Q: What does scalar-relativistic LDA give for a neutral K atom interacting with a neutral Nb atom in vacuum (lowest electronic state found, relative to the separated-atom limit) (remark: not checked against measurements)?
A: The pair potential V(r) at r = 0.25 Å is 8347.3 eV, the pair potential V(r) at r = 0.3 Å is 5504.7 eV, the pair potential V(r) at r = 0.35 Å is 3835.1 eV, the pair potential V(r) at r = 0.4 Å is 2662.4 eV, the pair potential V(r) at r = 0.45 Å is 1895.7 eV and the pair potential V(r) at r = 0.5 Å is 1394.6 eV.

Q: What does optB88-vdW//rev-vdW-DF2 give for the elementary step SiH2OCH(CH2N(CH3)2)(CH3)* → SiHOCH(CH2N(CH3)2)(CH3)* + H* on the nickel-terminated (100) surface of δ-Ni2Si (lattice parameters b < a < c) (remark: the same calculation in rev-vdW-DF2 missed its lab check)?
A: The activation energy from the adsorbed reactant is 0.43 eV.

Q: What does rev-vdW-DF2 give for the reaction Al(dmap)* → Al* + dmap* on Ni(111) (dmap: 1-dimethylamino-2-propoxide) (remark: this method puts whole depositions too far uphill)?
A: The reaction energy at infinite separation of the adsorbed species is 1.18 eV.

Task: estimate the HSE06 ΔSCF result for an N atom (bonded to 3 Ga at 1.86 to 1.87 Å; 5.6 Å from the defect's centre; 0.8 Å into the Al0.25Ga0.75N from the interface at the N face (000-1) of Al0.25Ga0.75N) at an N vacancy (charge -1; 1.4 Å into the amorphous Si3N4 from the interface at the N face (000-1) of Al0.25Ga0.75N) in a stack of Si3N4 on the polar planes of Al0.25Ga0.75N (remark: atoms' shifts narrowly missed their lab check; one small model of the interface; not converged with the cell's size).
Answer: N 1s core-level shift relative to the same atom in the defect-free structure -0.40 eV

Q: What does ωB97X-D3(BJ) give for gaseous SiMe3(OiPr) (name: isopropoxytrimethylsilane)?
A: The Si partial atomic charge (Hirshfeld) is 0.43 e, the least positive Hirshfeld (stockholder) charge on one coordinated methyl group is -0.10 e, the most positive sum of stockholder (Hirshfeld) atomic charges over one methyl ligand is -0.08 e and the Hirshfeld charge on the isopropoxide ligand is -0.15 e.

Q: What does transition-state theory on r2SCAN+rVV10 give for the reaction Si-O + HBr → Si-Br + H-O of one molecule with one Si-O bond in hybrid organosilica glass (SiCOH) with CH2 substituted for one in four bridging oxygens (simulation cell Si32C16O48H32) (one bond chosen for product stability, 1.62 Å long, coordination 4 O at the attacked Si and 2 Si at the leaving O, angle at that O 131°) (remark: not checked against measurements; the glass is a bond-switching model; the highest of 2 saddles; rough, as the saddle's unstable mode wasn't resolved; no tunnelling or back reaction)?
A: The log10 of the pre-exponential factor in s⁻¹ at 25 °C, including the zero-point contribution is 10.3, the log10 of the rate constant in s⁻¹ from the pre-reaction complex at 400 °C is -3.5, the log₁₀ k_eff (effective rate per bond in s⁻¹, equilibrium with 1 bar gas, 400 °C) is -7.3, the log10 of the pre-exponential factor in s⁻¹ at 400 °C, including the zero-point contribution is 10.9, the log10 of the rate constant in s⁻¹ from the pre-reaction complex at 900 °C is 2.8 and the log₁₀ k_eff (effective rate per bond in s⁻¹, equilibrium with 1 bar gas, 900 °C) is -2.2.

Q: What does r2SCAN ΔSCF on r2SCAN+rVV10 geometries give for an N atom (in NH4, which has no bond to the surface; bonded to 4 H; donating 3 H bonds to O) of reacted NH3 (turned into NH4 (with H from the slab, with no bond to the surface)) on hydroxylated (001) surface of anatase TiO2 with 4.7 terminal OH groups per nm² (coverage = 0.78/nm2) (remark: the real surface's full reconstruction is left out; other products may be lower)?
A: The nitrogen 1s ionisation energy referred to the adsorbate-free surface's vacuum level after calibration against a single measured line is 407.49 eV.

Task: estimate the DD-PBE0 result for oxygen interstitial in a-Ga2O3 (site where the 0 charge state forms a peroxide anion, each O coordinated to two Ga, at 1.93 and 2.05 Å for one O and 1.85 and 2.02 Å for the other) (remark: a learned potential made the glass; not checked against measurements, and a related check on crystals missed; a single hole may be bound too weakly; one site in one model).
Answer: (0/−) charge transition level below the CBM 1.98 eV, (−/2−) charge transition level below the CBM 2.73 eV, (0/−) charge transition level above the VBM 2.98 eV and (−/2−) charge transition level above the VBM 2.23 eV

Q: What does r2SCAN+rVV10 give for tin-doped Hf0.5Zr0.5O2 in the polar Pca2_1 phase, Sn on 6.25% of cation sites (σ = 0, Hf15Zr15Sn2O64 SQS (one configuration), homogeneous P reversal through P4_2/nmc) (remark: this method missed its lab check; real films switch at far lower fields)?
A: The intrinsic coercive field from the maximum slope of the switching path, forward is 14.5 MV/cm and the Ec,int from the path's maximum slope, backward direction is 14.4 MV/cm.

Task: estimate the r2SCAN-D4//ωB97X-D3(BJ) result for the gas-phase dissociation HSCH2CH2SH → CH2SH + CH2SH (parent molecule: 1,2-ethanedithiol) (remark: not checked against measurements).
Answer: BDE at 0 K 2.89 eV

Task: estimate the LAK on r2SCAN geometries result for an O atom (of a hydroxyl; neighbours In at 2.14 Å (which has 6 O), In at 2.45 Å (6 O); H at 0.970 Å; 0.97 Å from the defect) at interstitial H (charge -1; as a hydroxyl; nearest metals Zn at 2.5 Å, In at 2.7 Å, Ga at 2.9 Å, In at 3.0 Å and In at 3.0 Å) in a-InGaZnO4 cooled at a rate of 270 × 10¹² K/s (remark: such values missed their lab check; a learned potential made the glass; it may ionize in a larger cell; metals trap two of the electrons, and in HSE06 such forms are almost never as stable as charge +1).
Answer: oxygen-17 quadrupolar coupling C_Q -6.44 MHz and electric-field-gradient (EFG) asymmetry η 0.45

Task: estimate the LAK on r2SCAN geometries result for an In atom (neighbours O at 2.05, 2.13, 2.14, 2.18 and 2.19 Å; nearest metal Ga at 3.05 Å; 3.72 Å from the defect) at interstitial H (charge +1; as a hydroxyl; nearest metals Zn at 2.4 Å, Zn at 2.4 Å, In at 2.5 Å, Zn at 2.8 Å and In at 2.9 Å) in amorphous phase of In-Ga-Zn-O with 5:1:6 cation stoichiometry (remark: such values missed their lab check, which had only other elements; a learned potential made the glass).
Answer: ¹¹⁵In quadrupolar coupling constant C_Q -124 MHz and electric-field-gradient (EFG) asymmetry η 0.43